Calculations on In2AlP3 (No. 119) (anion: P) with HSE06 yield a hydrolysis energy (forming PH3) of -1.60 eV per H₂O.

Calculations on GaAlAsP (No. 160) (anion: P) with r²SCAN+rVV10 yield a hydrolysis energy (forming PH3) of -1.91 eV per H₂O.